DFT results

- two H sitting in one O vacancy of amorphous InGaZnO₄, mean across sites: r2SCAN + transition-state theory (remark: a learned potential made the glass; not checked against measurements) log10 of the lowest-barrier hop's rate per second (charge 0, from two H on metals to one H on metal and a hydroxyl, at 100 °C) -2.4, log10 of the lowest-barrier hop's rate per second (charge 0, from two H on metals to one H on metal and a hydroxyl, at 250 °C) 2.1, log10 of the lowest-barrier hop's rate per second (charge 0, from two H on metals to one H on metal and a hydroxyl, at 400 °C) 4.7
- one H sitting in an O vacancy of amorphous Ga-Zn oxide having Ga:Zn = 1:1, mean across sites: DD-PBE0 + transition-state theory with r2SCAN prefactors (remark: a learned potential made the glass; not checked against measurements) log10 of the lowest-barrier hop's rate per second (charge +1, from H on metal to a hydroxyl, at 100 °C) -6.1, log10 of the lowest-barrier hop's rate per second (charge +1, from H on metal to a hydroxyl, at 250 °C) -0.6, log10 of the lowest-barrier hop's rate per second (charge +1, from H on metal to a hydroxyl, at 400 °C) 2.6